Simulation summary

Task: estimate the DFT-r2SCAN result for cubic Cu3AsO4 (#215).
Answer: reflectance at a wavelength of 450 nm 16 %, reflectance at a wavelength of 550 nm 18 %, reflectance at a wavelength of 633 nm 16 % and reflectance at a wavelength of 650 nm 17 %

Task: estimate the DFT-r2SCAN result for orthorhombic SrAg3In3 (#59).
Answer: principal component of the electric field gradient at the strontium site -0.58 ×10²¹ V/m², electric field gradient asymmetry η at the strontium nucleus 0.85, size of the Sr NMR quadrupolar coupling C_Q 4.31 MHz and highest zero-field quadrupole resonance frequency of the Sr nuclei 0.675 MHz